Crystal  Symmetry  Functional  Formation energy [eV/atom]
Na3AsF6  C2/m  r2SCAN  -2.7
Au2IBr  C2/m  r2SCAN+rVV10  0.0
Tl₂AgPTe₄  I-42m  r2SCAN+rVV10  -0.1
Rb₂V₄O₉  C2  r2SCAN  -2.6
AcAuUO₆  I-4  r2SCAN+rVV10  -2.5
Ir₃Al₄Si₃  Im-3m  PBE  -0.5
NiPt₂B  C2/m  r2SCAN  -0.2
KNiF₂  P4/mmm  r2SCAN+U  -2.1
K₂TiF₆  Fm-3m  HSE06  -3.4
Li₄As₂Se₃  P2/c  r2SCAN  -0.9
Tl₂CdHfSe₄  I-42m  r2SCAN+rVV10  -0.9
Li₃TaSe₄  P-43m  PBE  -1.1
wurtzstannite Cu₂MnGeSe₄  -  r2SCAN  -0.5
BaMg₄Si₃  P4/mmm  r2SCAN  -0.3
HeCs2SiF6  P-3m1  r2SCAN0  -3.1
K₃MnS₄  I-43m  r2SCAN  -1.1